Relaxed structures from a DFT study of a free-standing 0.72 nm thick (0001) film of TaN (P-6m2); 5 atomic layers, both faces Ta-terminated, with 6.7 F atoms/nm² adsorbed in an ordered layer on the top face

They can include metastable forms, forms that only their symmetry keeps from distorting, and reference structures, such as a clean host or a free molecule. Many lattices were held, and may come from another functional.

A film (1 F, 4 N and 6 Ta atoms), relaxed in PBEsol:
11
Lattice="4.4058 2.5437 0 -1.4686 2.5437 0 0 0 20.8" pbc="T T F"
Ta 0.012 0.007 7.506
Ta 1.48 2.551 7.499
N 2.954 1.705 8.945
N 0.008 1.701 8.955
Ta 0.014 0.008 10.376
Ta 1.482 2.551 10.354
N 0.012 1.702 11.789
N 1.482 4.247 11.759
Ta 1.471 2.544 13.17
Ta 2.933 5.084 13.385
F 2.893 5.06 15.264

A film (1 F, 4 N and 6 Ta atoms), relaxed in PBEsol:
11
Lattice="4.4058 2.5437 0 -1.4686 2.5437 0 0 0 20.8" pbc="T T F"
Ta 0.021 0.025 7.496
Ta 1.49 2.569 7.497
N 0.025 1.723 8.947
N 2.957 1.72 8.948
Ta 0.023 0.026 10.358
Ta 1.489 2.568 10.366
N 0.022 1.721 11.777
N 2.961 1.722 11.782
Ta -0.003 0.011 13.211
Ta 1.506 2.578 13.252
F 1.434 0.84 14.689

A film (1 F, 4 N and 6 Ta atoms), relaxed in PBEsol:
11
Lattice="4.4058 2.5437 0 -1.4686 2.5437 0 0 0 20.8" pbc="T T F"
Ta 1.442 2.564 7.523
Ta 4.379 2.564 7.522
N -0.027 1.716 8.976
N 2.91 1.715 8.982
Ta 1.439 2.562 10.385
Ta 4.378 2.563 10.385
N -0.022 1.719 11.823
N 2.902 1.711 11.84
Ta -0.004 0.033 13.239
Ta 1.404 2.542 13.251
F 2.928 1.726 14.609

A film (1 F, 4 N and 6 Ta atoms, net moment 0.4 μB), relaxed in r2SCAN:
11
Lattice="4.4058 2.5437 0 -1.4686 2.5437 0 0 0 20.8" pbc="T T F"
Ta 1.441 2.563 7.493
Ta 4.378 2.563 7.492
N -0.028 1.715 8.968
N 2.909 1.715 8.974
Ta 1.439 2.562 10.381
Ta 4.378 2.563 10.381
N -0.021 1.719 11.829
N 2.902 1.711 11.853
Ta -0.002 0.035 13.26
Ta 1.402 2.541 13.27
F 2.929 1.727 14.636
